First-principles data

1. silicon vacancy with 3 added hydrogen atoms near the interface of Si$_{4}$O$_{5}$N$_{2}$ on silicon(001), 3.4 Å deep in Si, measured from interface 1: HSE (remark: one site in one model; a nearby site is lower; a lower state of another sort isn't counted; a broken-symmetry spin state; not checked against measurements) energy required to remove 3 H as free atoms, with the charge staying at 0 9.48 eV, dissociation energy into 3 free H atoms, Fermi level at midgap of Si 9.48 eV
2. silicon vacancy with 3 added hydrogen atoms near the interface of Si$_{3}$N$_{4}$ on silicon(001), 1.2 Å deep in Si, measured from interface 1: HSE (remark: one site in one model; includes a wider rearrangement of the stack; its rebonding leaves an atom further out short of a bond; not checked against measurements) energy required to remove 3 H as free atoms, with the charge staying at 0 8.24 eV